r2SCAN for the defects, against the other code's G0W0 band edges run on TiSn2O4 [P42/mbc] finished: n-type doping limit below G0W0's conduction-band bottom = 0.28 eV